Simulation summary

a Cr monomer on Os(0001) was studied in GGA-PBEsol (remark: the same calculation in r2SCAN+rVV10 missed its lab check on metal adatoms; functionals disagree on its spin), where its adsorption energy from the free atom (negative if bound) equals -3.950 eV.

Within r2SCAN+rVV10, an adsorbed Ru monomer on compressively strained Ag(111) (1.5%, biaxial) (remark: this method missed its lab check on metal adatoms) is found to have an adsorption energy from the free atom (negative if bound) of -2.614 eV.